Formula  Symmetry  System  Functional  Result
Ga3AlP4  P-43m  Mo on Ga's site, an ordered alloy  r²SCAN  Q_Bader(Mo), q = +1 1.09 e; Q_Bader(Mo), q = 0 0.95 e; Q_Bader(Mo), q = -1 0.80 e
MgZn3Se4  P-43m  Mo on Zn's site, an ordered alloy  r²SCAN  Q_Bader(Mo), q = +2 1.31 e; Q_Bader(Mo), q = +1 1.18 e; Q_Bader(Mo), q = -1 0.67 e